Sr<sub>10</sub>MgRu<sub>4</sub>O<sub>20</sub> (space group I4/m) was studied in DFT-r2SCAN, where its E above hull equals 0.0 meV atom⁻¹, its cohesive energy of the solid equals 5.38 eV per atom and its density equals 5.63 g/cm3.
Within DFT-r2SCAN, YSc<sub>2</sub>Ni<sub>2</sub> (space group P4/mbm) is found to have a calculated band gap of 0.00 eV.